With a mean-field microkinetic model on r2SCAN+rVV10//rev-vdW-DF2 (worse than guessing on published processes), we obtain for thermal ALD of ScSi on Sc/Si-terminated ScSi(010) (axes c < a < b) from ScBr$_{3}$, then Si$_{2}$Cl$_{6}$, then H$_{2}$ (doses: 10 Pa for 2 s then 100 Pa for 10 s then 100 Pa for 10 s, with 5 s purges) (remark: this model missed its lab check; the model has no silicide that is richer in Si; some by-products' volatility is assumed; no growth of ScSi; that may be false, as this functional puts deposition too far uphill) a net Sc growth per cycle (300 °C) of 0.00 atoms/nm² and a net Sc growth per cycle (400 °C) of 0.00 atoms/nm².